Computed values

| crystal | space group | system | method | magnetic moment [μB/atom] |
|---|---|---|---|---|
| CrRu3 | Pm-3m | on the lattice of CrCo3 | WC | 0.00 |